{"compound": "AlGaN2(010) (Pmc21) [wurtzite (10-10)] covered by Mg(10-10) (P63/mmc)", "method": "r2SCAN+rVV10", "d_min (film–substrate) [Å]": 2.01, "dipole-induced potential shift at the interface [eV]": -1.02}
{"compound": "Na2Se(110) (Fm-3m) covered by Mo3Si(110) (Pm-3n)", "method": "r2SCAN+rVV10", "d_min (film–substrate) [Å]": 2.63, "dipole-induced potential shift at the interface [eV]": 1.49}
{"compound": "CaIn2P2(10-10) (P63/mmc) covered by NiAl(110) (Pm-3m)", "method": "r2SCAN+rVV10", "d_min (film–substrate) [Å]": 2.64, "dipole-induced potential shift at the interface [eV]": 1.24}
{"compound": "P21/m HfTe3(001) on F-43m AlAs(110)", "method": "r2SCAN+rVV10", "d_min (film–substrate) [Å]": 3.10, "dipole-induced potential shift at the interface [eV]": -0.621}
{"compound": "AgAlSe2(110) (I-42d) covered by NbSe2(0001) (P63/mmc), lattice match 3", "method": "r2SCAN+rVV10", "d_min (film–substrate) [Å]": 2.93, "dipole-induced potential shift at the interface [eV]": 0.0574}
{"compound": "Sr3GeO(010) (Pnma) covered by Sr(10-10) (P63/mmc)", "method": "r2SCAN+rVV10", "d_min (film–substrate) [Å]": 2.31, "dipole-induced potential shift at the interface [eV]": 0.628}
{"compound": "CuInS2(110) (I-42d) covered by ZrRh3(110) (Pm-3m)", "method": "r2SCAN+rVV10", "d_min (film–substrate) [Å]": 2.25, "dipole-induced potential shift at the interface [eV]": -0.283}
{"compound": "CuInS2(103) (I-42d) covered by MoO2(100) (P42/mnm)", "method": "r2SCAN+rVV10", "d_min (film–substrate) [Å]": 2.11, "dipole-induced potential shift at the interface [eV]": 0.652}
{"compound": "GaSb(100) (F-43m) covered by TiC(100) (Fm-3m)", "method": "r2SCAN+rVV10", "d_min (film–substrate) [Å]": 1.98, "dipole-induced potential shift at the interface [eV]": 0.107}
{"compound": "TeO3(10-11) (R-3c) covered by LaB6(111) (Pm-3m)", "method": "r2SCAN+rVV10", "d_min (film–substrate) [Å]": 1.45, "dipole-induced potential shift at the interface [eV]": -3.54}
{"compound": "SrCuAs(10-10) (P63/mmc) covered by Ta5B6(111) (Cmmm)", "method": "r2SCAN+rVV10", "d_min (film–substrate) [Å]": 1.96, "dipole-induced potential shift at the interface [eV]": 0.924}
{"compound": "TiO2(112) (I41/amd) covered by Pd(100) (Fm-3m)", "method": "r2SCAN+rVV10", "d_min (film–substrate) [Å]": 2.04, "dipole-induced potential shift at the interface [eV]": -0.435}
{"compound": "R-3m PdCoO2(0001) on Fm-3m Cs2PtCl6(110), fit 2", "method": "r2SCAN+rVV10", "d_min (film–substrate) [Å]": 2.29, "dipole-induced potential shift at the interface [eV]": -0.463}
{"compound": "P63/mmc Ti3Al(10-10) on I41/a NbO2(100)", "method": "r2SCAN+rVV10", "d_min (film–substrate) [Å]": 1.94, "dipole-induced potential shift at the interface [eV]": -0.156}
{"compound": "Pm-3m NbIr3(110) on Pa-3 MgTe2(110)", "method": "r2SCAN+rVV10", "d_min (film–substrate) [Å]": 2.56, "dipole-induced potential shift at the interface [eV]": -0.0194}
{"compound": "Pm-3m SrMg(100) on R-3m NaScO2(10-14)", "method": "r2SCAN+rVV10", "d_min (film–substrate) [Å]": 2.03, "dipole-induced potential shift at the interface [eV]": 1.90}